Simulation summary

tetragonal Be4B (P4/nmm) by DFT (LDA) => rigidity modulus μ of the isotropic aggregate 161 GPa, tensile modulus (isotropic) 355 GPa, polycrystalline Poisson's ratio ν 0.101, c11 398 GPa, c12 -14.5 GPa, c13 57.9 GPa; vs experiment: shear modulus = 135 GPa (ceramic, contains BeO and BeB2 impurities, some porosity), Poisson's ratio = 0.094 (ceramic, 1.5% voids)
monoclinic Cu2GeS3 by PBE0 => rigidity modulus μ of the isotropic aggregate 35.4 GPa, tensile modulus (isotropic) 91.7 GPa, polycrystalline Poisson's ratio ν 0.295, c11 131 GPa, c12 48.8 GPa, c13 41.3 GPa